Calculated properties

formula; symmetry; theory; result
Zn4HgS4Se; No. 44; optPBE-vdW; hole effective mass (harmonic mean over directions) 0.289 m_0
ZnTiZr4; No. 123; PBEsol+DMFT; "maximum dynamically screened moment of a d shell in the paramagnetic state 0.242 μB; largest instantaneous d-electron local moment 1.667 μB; quasiparticle mass enhancement 1.058"